First-principles data

[r²SCAN+rVV10] K3NaMgCl6 (potassium sodium magnesium chloride) (R-3c, rhombohedral): volume = 25.5 Å^3/atom
[r²SCAN] intermetallic ZrIrGa (P-62m, hexagonal): partial DOS of Zr 4d states at E_F per eV and Zr atom = 0.52, partial DOS of Ir 5d states at E_F per eV and Ir atom = 0.43, partial DOS of Ga 4s states at E_F per eV and Ga atom = 0.019, partial DOS of Ga 4p states at E_F per eV and Ga atom = 0.36
[r²SCAN] Zr3Ti4As4 (zirconium titanium arsenide) (Immm, orthorhombic): principal EFG component V_zz at the Ti site = -2.02 ×10²¹ V/m², η_Q(Ti) = 0.81, Ti quadrupolar coupling magnitude = 12.1 MHz, highest pure quadrupole resonance frequency of titanium = 2.40 MHz
[r²SCAN+rVV10] RbIrHCl6 (Pm, monoclinic): heat of formation = -1.03 eV atom⁻¹
[HSE06] Ba3Sr4O7 (barium strontium oxide) (Immm, orthorhombic): calculated E_g^dir = 3.87 eV, calculated band gap with SOC = 3.80 eV
[r²SCAN+U+rVV10] Cs2SrCrI6 (cesium strontium chromium iodide) (C2/m, monoclinic): hole effective mass at 2 degrees from the crystallographic a direction = 1.9 m_e, hole effective mass along the b axis = 8.1 m_e, effective mass of holes at 2° to the ab-plane normal = 9.0 m_e
[r²SCAN] Sr4Ti3O10 (strontium titanium oxide) (I4/mmm, tetragonal): Bader partial charge averaged over Sr sites = 1.61 e, Bader partial charge averaged over Ti sites = 2.33 e, Bader partial charge averaged over O sites = -1.34 e
[r²SCAN+U] potassium manganate(VI) (K2MnO4) (Pnma, orthorhombic): ⟨V_Bader⟩(K) = 19.0 Å3, ⟨V_Bader⟩(Mn) = 7.3 Å3, ⟨V_Bader⟩(O) = 17.3 Å3
[r²SCAN] Sr3Ga3SbSi2O14 (P321, trigonal): elastic stiffness C11 = 163 GPa, elastic stiffness C12 = 75.3 GPa, elastic stiffness C13 = 80.2 GPa, elastic stiffness C33 = 210 GPa, elastic stiffness C44 = 55.6 GPa, elastic stiffness C14 = -4.3 GPa
[r²SCAN] intermetallic TiNiRhSn (F-43m, cubic): partial DOS of Ti 3d states at E_F per eV and Ti atom = 1.25, partial DOS of Ni 3d states at E_F per eV and Ni atom = 1.12, partial DOS of Rh 4d states at E_F per eV and Rh atom = 0.54, partial DOS of Sn 5s states at E_F per eV and Sn atom = 0.030, partial DOS of Sn 5p states at E_F per eV and Sn atom = 0.36
[r²SCAN+U] CuMn5(PO4)6 (P1): heat of formation = -2.17 eV atom⁻¹
[r²SCAN+SOC] YGaO3 (yttrium gallium oxide) (R-3c, rhombohedral): SOC-induced valence-band spin splitting = 0.00 meV, spin-splitting coefficient α_VB = 0.00 eV Å, SOC-induced conduction-band spin splitting = 0.00 meV, conduction-band spin-splitting coefficient α = 0.00 eV Å